{"compound": "AsCo4P3S4", "space_group": "Cm, monoclinic", "method": "r2SCAN", "crystallographic density D_x [g/cm3]": 5.358, "avg. NN distance r_NN [Å]": 2.209, "cell parameter a [Å]": 8.945, "b [Å]": 6.790, "unit-cell parameter c [Å]": 7.015, "cell angle beta (conventional cell) [deg]": 129.3}
{"compound": "CuF6Pt", "space_group": "R-3, rhombohedral", "method": "SevenNet-l3i5 (machine-learned potential)", "c44 [GPa]": 18.91, "isotropic Poisson ratio (VRH)": 0.283, "isotropic aggregate V_P [km/s]": 2.905, "transverse wave speed c_T in a polycrystalline solid [km/s]": 1.597, "Debye temperature from elastic constants [K]": 226.7}
{"compound": "Al2AsInSb2", "space_group": "Imm2, orthorhombic", "system": "(010) slab, 12.9 Å film", "method": "HSE06", "electron affinity (EA) [eV]": 4.03}
{"compound": "BaZrF6 (barium hexafluorozirconate)", "space_group": "Cmme, orthorhombic", "system": "(110) slab, 9.5 Å film", "method": "r2SCAN", "surface energy [J/m^2]": 0.38}
{"compound": "Al5Ba4GaSr", "space_group": "P-6m2, hexagonal", "system": "neutral Al vacancy defect (3-fold site), 33-atom cell", "method": "r2SCAN", "near-Fermi-level density of states (DOS, window half-width ≈ 0.4 eV) [states/eV per atom]": 0.623}
{"compound": "SrO2 (strontium peroxide)", "system": "(100)-cut slab, about 10 Å thick", "method": "HISS", "theoretical minimum direct energy gap [eV]": 4.844}
{"compound": "ordered Cs2S0.5Se0.5", "space_group": "R-3m, rhombohedral", "method": "WC", "theoretical widest DOS gap near the Fermi level E_F [eV]": 1.945, "theoretical energy of the lowest unoccupied state relative to the highest occupied state [eV]": 1.945}
{"compound": "Ag3Br2Cl3", "space_group": "Cm, monoclinic", "method": "HSE06", "remark": "doubtful: it includes the strain energy of another functional's geometry", "formation enthalpy [eV per atom]": -0.37}